| crystal | system | method | remark | BDE at 0 K [eV] |
|---|---|---|---|---|
| the gas-phase dissociation Sb(SiMe3) → Sb + SiMe3 | - | r2SCAN-D4//ωB97X-D3(BJ) | not checked against measurements | 2.26 |
| gas-phase dissociation Sc(MeCp)3 → Sc(MeCp)2 + MeCp | - | PBE0-D3(BJ)//ωB97X-D3(BJ) | not checked against measurements | 2.89 |
| the gas-phase dissociation SiMeEt → SiMe + C2H5 | - | r2SCAN-D4//ωB97X-D3(BJ) | not checked against measurements | 2.71 |
| Si(NH2)3 + NH2 dissociation channel of the isolated Si(NH2)4 molecule | - | CCSD(T)//ωB97X-D3(BJ) | not checked against measurements | 4.89 |
| gas-phase TiH3Cl fragmenting into TiH2Cl and atomic hydrogen | - | CCSD(T)//ωB97X-D3(BJ) | not checked against measurements | 2.36 |
| gas-phase SiHClBrI fragmenting into SiHBrI and atomic chlorine | - | PBE0-D3(BJ)//ωB97X-D3(BJ) | not checked against measurements | 4.43 |
| gas-phase dissociation V(iPr)Cl3 → V(iPr)Cl2 + Cl | - | B2GP-PLYP-D3(BJ)//ωB97X-D3(BJ) | not checked against measurements; spin-contaminated | 3.31 |
| gas-phase dissociation ScEtCl2 → ScEtCl + Cl | - | PBE0-D3(BJ)//ωB97X-D3(BJ) | not checked against measurements | 5.34 |
| gas-phase atomization of MgH to Mg + H | - | PBE0-D3(BJ)//ωB97X-D3(BJ) | not checked against measurements | 1.31 |
| the gas-phase dissociation i-C3F7OCH3 → CF3CF(O)CF3 + CH3 | parent molecule: heptafluoroisopropyl methyl ether | PBE0-D3(BJ)//ωB97X-D3(BJ) | not checked against measurements | 3.51 |
| the gas-phase dissociation MoHCl → MoCl + H | - | PBE0-D3(BJ)//ωB97X-D3(BJ) | not checked against measurements | 2.36 |
| gas-phase dissociation BiPh3 → BiPh2 + Ph | - | r2SCAN-D4//ωB97X-D3(BJ) | not checked against measurements | 2.41 |
| the gas-phase dissociation ZrCl3(NH2) → ZrCl2(NH2) + Cl | - | r2SCAN-D4//ωB97X-D3(BJ) | not checked against measurements | 4.99 |
| gas-phase RuI2 fragmenting into RuI and atomic iodine | - | PBE0-D3(BJ)//ωB97X-D3(BJ) | not checked against measurements; includes a large, rough spin-orbit shift | 2.84 |
| Se(NH2) + NH2 dissociation channel of the isolated Se(NH2)2 molecule | - | PBE0-D3(BJ)//ωB97X-D3(BJ) | not checked against measurements | 2.26 |
| gas-phase dissociation EtCOOH → CH2C(O)OH + CH3 | parent molecule: propionic acid | PBE0-D3(BJ)//ωB97X-D3(BJ) | not checked against measurements | 3.58 |
| gas-phase atomization of SI to S + I | - | CCSD(T)//ωB97X-D3(BJ) | not checked against measurements | 2.10 |
| the gas-phase dissociation Si2F6 → SiF3SiF2 + F | parent molecule: hexafluorodisilane | PBE0-D3(BJ)//ωB97X-D3(BJ) | not checked against measurements | 6.56 |
| gas-phase MoOBr3 fragmenting into MoBr3 and atomic oxygen | - | r2SCAN-D4//ωB97X-D3(BJ) | not checked against measurements | 6.34 |
| gas-phase dissociation SnCl2(NMe2) → SnCl(NMe2) + Cl | - | B2GP-PLYP-D3(BJ)//ωB97X-D3(BJ) | not checked against measurements | 2.09 |
| gas-phase dissociation Co(CO)(NO)(CNMe) → Co(NO)(CNMe) + CO | CNMe: methyl isocyanide | B2GP-PLYP-D3(BJ)//ωB97X-D3(BJ) | not checked against measurements | 1.43 |
| gas-phase dissociation Ni(MeCp)(allyl) → Ni(MeCp) + allyl | - | ωB97M-V//ωB97X-D3(BJ) | not checked against measurements | 2.91 |
| O2 + CH3 dissociation channel of the isolated CH3OO molecule | parent molecule: methylperoxyl radical | PBE0-D3(BJ)//ωB97X-D3(BJ) | not checked against measurements | 1.24 |
| gas-phase dissociation HfH(NMe2)2 → HfH(NMe2) + NMe2 | - | B2GP-PLYP-D3(BJ)//ωB97X-D3(BJ) | not checked against measurements; the spin-orbit correction may lower a closed shell slightly too much | 4.08 |